MgZr₃Ir₂NiGa₂ in #38; SevenNet-0 (machine-learned potential); mean atomic volume 17.5 Å³ per atom
LaIrAs in #109, -4.5% axial strain along [100] at fixed cross-section; v2-sregTM; theoretical energy band gap 0.00 eV [measured: unstrained LaIrAs (I41md): band gap = 0 eV (a metal, no gap)]
Ag₂N₂C₂SO in #6; PBEsol+D3; hole conductivity effective mass (directional harmonic mean) 0.789 m₀
BaIn₄GeSi₂ in #123; PBEsol; crystallographic density D_x 5.963 g/cm³; mean distance to the closest neighbouring atom 2.834 Å; unit-cell parameter a 4.554 Å; unit-cell edge length c 9.738 Å; ⟨d⟩ from the In site to its 4 NNs 2.931 Å
VMn₂Ge in #123, -1.2% (100) biaxial strain; PBEsol; density of states N(E) averaged over approximately E_F ± 0.2 eV 0.733 states/eV per atom; average Fermi velocity 2.339 10⁵ m/s; degree of spin polarisation around E_F -69.80 %; maximum spin magnetic moment on a single atom 0.668 μB; energy difference ΔE with respect to the unstrained lattice 4.657 meV atom⁻¹; mean in-plane stress σ_∥ (positive = tensile) -5.287 GPa
Al₂Ga₂BP₅ in #160, ordered, space group R3m, 29% unlike pairs; r²SCAN; enthalpy of formation -0.44 eV atom⁻¹
MnNi5In4 in P4/mmm; PBEsol; density of states N(E) averaged over approximately E_F ± 0.2 eV 0.536 states/eV per atom; degree of spin polarisation around E_F -6.11 %; maximum spin magnetic moment on a single atom 3.395 μB
Ca₅Bi₂O₂ in #123, +2.4% (001) biaxial strain; PBEsol; median energy of optical transitions 3.433 eV; energy difference ΔE with respect to the unstrained lattice 9.955 meV atom⁻¹; mean in-plane stress σ_∥ (positive = tensile) 2.837 GPa
TbPtC2 in Amm2, +2% uniaxial strain along [100]; HSE12s; density of states N(E) averaged over approximately E_F ± 0.2 eV 0.206 states/eV per atom; degree of spin polarisation around E_F 17.91 %; maximum spin magnetic moment on a single atom 6.051 μB
N-Nb₂O₅, -1% (001) biaxial strain; HSE06; lattice strain perpendicular to the (001) planes 0.470 %
MnCo7 in Fm-3m; OFR2; magnetic moment 1.75 Bohr magnetons per atom
Pt₄Au₃ in #146, in the unit cell of Pt₄Cu₃; r²SCAN; density of states N(E) averaged over approximately E_F ± 0.2 eV 0.730 states/eV per atom